Within r2SCAN+rVV10, a gain peak (mostly the antisymmetric C-H stretch of CH2 bonded to two C; the higher in wavenumber of 2 such) in the infrared difference spectrum (after less before, reacting groups only, field normal to the surface, 20 cm-1 line width) of the step O-H* + Ir(MeCp)(chd) → O-Ir(chd)* + MeCpH (chd = 1,3-cyclohexadiene) on α-cristobalite SiO2(101) surface with 4.9 single silanol groups per nm² (cell area 1.6 nm²) (remark: such values missed their lab check in r2SCAN+rVV10; the product may have lower forms) is found to have a harm. freq. of 3083 1/cm.
the elementary step SiH3N(CH3)2* → SiH2N(CH3)2* + H* on the Si termination of tetragonal MoSi2(112) at 14.5 nm⁻² F precoverage (surface cell area 1.24 nm²) was studied in harmonic transition-state theory on rev-vdW-DF2 (remark: this method missed its lab check on clean surfaces' barriers; the layer has a lower arrangement that the search missed; the barrier may be too high, as the path starts above the reactants' lowest state; the surface itself rearranges; the layer rearranges into a higher form than its reference, and a lower one may exist; may include a further rebuilding of the surface; may be too fast, as any rise to the separated fragments isn't counted), where its base-10 logarithm of the reaction probability per incident gas molecule at 300 °C, if not blocked by the layer equals -9.4.
the aqueous-phase hydrolysis of the Si-O linkage by H3O⁺ in the Si(OH)3-OSiH3 cluster representing SiO2 (with 4 extra explicit water molecules and 1 M etchant, via an associative route) was studied in r2SCAN-D4/SMD//B3LYP-D4 (remark: this method missed its lab check; in ωB97M-V/SMD it lies below a neighboring minimum, so is no barrier from that side; probably too high, as the hydronium must stay beside the bond), where its first transition-state free energy referenced to the reactants at infinite separation (silicon–oxygen bond formation, 25 °C) equals 61.0 kJ mol⁻¹ and its ΔG of TS2 vs. separated reactants (H transfer, 25 °C) equals 73.8 kJ mol⁻¹.
Within rev-vdW-DF2, an ordered monolayer of the phosphonic acid C6H6F9O3P (R-PO(OH)2 → RPO3H* + ½ H2, R = 1H,1H,2H,2H-perfluorohexyl) on adsorbate-free Pt(111) surface (surface density 3.75 molecules per nm², 1 in each cell) (remark: this kind of calculation missed its lab check; such tilts were far too large) is found to have an off-normal tilt of the molecular chains of 34 °.
An N atom (bonded to C and Mo) of intact adsorbed Mo(NtBu)2(NMe2)2 on bare Cu(111) slab (0.67 nm⁻² coverage) was studied in r2SCAN+rVV10, where its N–C bond length equals 1.44 Å, its N–Mo bond length equals 1.75 Å and its height above the topmost non-hydrogen atom of the adsorbate-free surface equals 4.4 Å.
Within RPBE on rescaled PBEsol geometries, the step running along the [001] direction on the (110) facet of Si2W (C11b structure, no reconstruction, single-height steps on vicinal (320) with 11.3 Å wide terraces) (remark: the same calculation in r2SCAN+rVV10 missed its lab check) is found to have a step formation energy E_step per unit cell along the step of 847 meV and a ledge energy per unit length of 107.4 meV/Å.
Within BEEF-vdW on rev-vdW-DF2 geometries, an ordered monolayer of the phosphonic acid C8H19O3P (R-PO(OH)2 → RPO3* + H2, R = octyl) on adsorbate-free Ir(111) surface (surface density 5.24 molecules per nm², 1 in each cell) (remark: not checked against measurements; a thicker slab probably binds a little more strongly) is found to have a SAM formation energy per molecule vs the unfunctionalized surface and gas-phase precursor (negative if exothermic) of -0.70 eV.
A C atom (bonded to H, 2 C and Ru, and to Ti of the surface) of intact adsorbed RuCp2 on clean C54-TiSi2(001) slab (0.64 nm⁻² coverage) was studied in r2SCAN ΔSCF on r2SCAN+rVV10 geometries (remark: not checked against measurements; the thin slab distorts; the surface is metastable, as it has a lower form; partly dissociated, with a bond stretched by over 18%; a bond of the surface opens), where its C 1s CLS (reference: C bonded to H, 2 C and Ru in RuCp2 gas, adsorbate-free surface WF added) equals -1.93 eV, its initial-state part of the C 1s shift (relative to C bonded to H, 2 C and Ru in gaseous RuCp2, after adding the adsorbate-free surface's work function) equals 0.49 eV and its final-state (screening) part of the C 1s shift (relative to C bonded to H, 2 C and Ru in gaseous RuCp2, after adding the adsorbate-free surface's work function) equals -2.42 eV.
The band of the C-H stretch of CH3 bonded to N (the 4th highest in wavenumber of 7 such; 5 modes per cell) at the reacting site after the step Ta(NMe2)5 → Ta(NMe2)4* + NMe2* on bare ruthenium (0001) substrate (cell area 1.0 nm²) was studied in PBEsol (remark: such values missed their lab check in r2SCAN+rVV10; another conformer than in r2SCAN+rVV10; the product may have lower forms), where its intensity-weighted band centre (harmonic) equals 2883 1/cm.
Within RPBE on r2SCAN geometries, one impact of a neutral 25 eV He atom on adsorbate-free W(100) (incidence along the surface normal, lateral distance 1.21 Å to one W at the top and 1.58 Å to another W at the top, slab temperature 0 K) (remark: not checked against measurements; the slab is thin for this impact; one trajectory, not a mean) is found to have a post-impact energy change, relaxed slab holding the He plus departed species at rest, referenced to the pristine slab plus free projectile of 6.13 eV.
Within ωB97M-V/C-PCM//B3LYP-D4, aqueous Si-Br hydrolysis on post-halogen-etch Si (Si(SiH3)3-Br cluster) with H3O⁺ as the acid (with 2 extra explicit water molecules and 1 M etchant, via an associative route) (remark: this method missed its lab check; rough, as its top isn't a saddle; probably too high, as the hydronium must stay beside the bond) is found to have a Gibbs energy of activation at 25 °C taken as the largest increase from the reactants or any preceding minimum of 89.9 kJ mol⁻¹ and a common logarithm of the transition-state theory (TST) rate per bond per second in 1 molar etchant at 25 °C of -3.0.
Within HSE06, the H_i–O_i center in monoclinic HfO2 (space group P21/c) (overall spin moment 1 μB when the defect charge is 0, 0 μB when it is -1) (remark: one charge is never the lowest (negative U); the host also self-traps holes; such energies were too low in their lab check) is found to have a vertical emission energy for recombination of a valence band hole with the defect in charge state -1 of 0.18 eV and a vertical valence-band-to-defect transition energy, initial charge 0 of 3.37 eV.
A C atom (bonded to 3 H and C) of intact adsorbed EtSH on clean α-Al2O3(1-102) surface (0.82 nm⁻² coverage) was studied in r2SCAN on r2SCAN+rVV10 geometries (remark: at best metastable, as a reacted form is lower), where its Bader effective charge of carbon in the ground state equals -0.01 e, its Bader charge on core-ionised C, counting the hole's positive charge equals -1.18 e and its Bader electrons gained by the adsorbate upon core-hole creation (overestimates the charge transfer) equals 0.13.
N trapped at a vacancy of Ti in RuTi (space group Pm-3m) (N next to 1 Ru and 4 Ti, one Ru atom moved from its own site to a site of Ti, including the vacancy's formation, N taken from NH3 with release of H2, removed Ti referred to the pure element) was studied in PBEsol on rescaled r2SCAN geometries (remark: not checked against measurements), where its solution energy without ZPE correction equals 4.04 eV and its solution energy E_sol with r²SCAN ZPE equals 3.64 eV.
The band of the bend of SH bonded to Ge (one mode per cell) at the reacting site after the step S-H* + MoO2Cl2 → S-MoO2Cl* + HCl on Ge(100)-(2×1), with one SH and one H on each dimer, and every SH on the same side of the row (1.3 nm² cell) was studied in rev-vdW-DF2 (remark: not checked against measurements; the product may have lower forms), where its infrared intensity I⊥ (per cell, field perpendicular to the surface plane) equals 0.8 km/mol.
an O vacancy near the Al2O3/As-terminated GaAs(001) interface (2.5 Å into the amorphous Al2O3 from interface 1, the upper As-terminated (001) face of GaAs against Al2O3, total charge +1, reaction: H in the O vacancy → the vacancy + H on a nearby anion) was studied in HSE06 + transition-state theory with a kT/h prefactor (remark: one path at one site in one model; not checked against measurements), where its log10 kf (kf in s⁻¹, ZPE-corrected) at 125 °C equals -13.1 and its log10 kf (kf in s⁻¹, ZPE-corrected) at 400 °C equals -2.2.